{"formula": "VNbN2", "sg": "P-6m2", "xc": "PET-OMat-S (machine-learned potential)", "energy of formation [eV/atom]": -1.12}